| compound | system | method | remark | result |
|---|---|---|---|---|
| the reaction CH3CHCH2* → CH3CHCH* + H* on Si-terminated NiSi2(111) | - | rev-vdW-DF2 | not checked against measurements | surface reaction energy ΔE, each adsorbate in its own cell 0.30 eV |
| TiN(111), with a full layer of O in the places of the next N, and H on one O in three | reaction Ru(chd)(CO)3 → Ru(chd)(CO)2* + CO (Ru(chd)(CO)3 = tricarbonyl(1,3-cyclohexadiene)ruthenium), 0.93 nm² cell | rev-vdW-DF2//r2SCAN+rVV10 | not checked against measurements | ΔE, separated reactants → adsorbed products 0.45 eV; overall reaction energy, separated reactants to separated products 0.71 eV; gaseous product desorption energy 0.26 eV |
| conversion of adsorbed CH2CHCHCH and adsorbed oxygen into adsorbed CH2CHCCH and adsorbed OH on Ru(10-15) | - | RPBE//rev-vdW-DF2 | not checked against measurements | surface reaction energy ΔE, each adsorbate in its own cell -0.10 eV |
| the reaction C2H2* → 2 CH* on Ir(111) precovered with 3.9 C per nm² | 1.03 nm² cell | r2SCAN+rVV10//rev-vdW-DF2 | not checked against measurements; the search may have missed a lower arrangement of the layer | surface reaction energy ΔE, each adsorbate in its own cell -0.22 eV |
| amorphous SiO2 with 4.1 OH per nm², carrying the product of O-H* + Mo(PhEt)2 → O-Mo(PhEt)(PhEt·H)* | reaction Mo(PhEt)(PhEt·H)* + H2 → MoH(PhEt)(PhEt·H)* + H* (with that H on an atom that held the fragment), lateral cell area: 1.45 nm² | rev-vdW-DF2//r2SCAN+rVV10 | not checked against measurements; a product has no bond to the surface, and might desorb; a structure isn't fully relaxed; one patch of a glass that a learned potential made; other bonds change too; the precursor's own reaction is doubtful; the slab has a lower form | ΔE, separated reactants → adsorbed products -0.08 eV |
| dissociation of adsorbed BH2Cl into adsorbed BH2 and Cl on Mo(110) | - | optB88-vdW//rev-vdW-DF2 | not checked against measurements | surface reaction energy ΔE, each adsorbate in its own cell -0.92 eV |
| dissociation of adsorbed SiHCl into adsorbed SiCl and H on Rh(111) | - | r2SCAN+rVV10//rev-vdW-DF2 | not checked against measurements; the slab's lower magnetic state isn't used | surface reaction energy ΔE, each adsorbate in its own cell -0.77 eV |
| wurtzite ZnO(0001) with a bridging hydroxyl coverage of 5.6 OH/nm² | reaction OH* + aniline → NHPh* + H2O (surface group's replacement), 1.08 nm² slab cell | rev-vdW-DF2//r2SCAN+rVV10 | not checked against measurements; the polar slab has an unscreened field | E_rxn at the most stable site found (separated products vs. separated reactants) -0.06 eV |